DFT results

- hexagonal RuBr₃ (#193): r2SCAN+rVV10 width of the hyperbolic region 0.54 eV, mean ε2 over 800–2500 nm (interband only, no Drude term) 0.81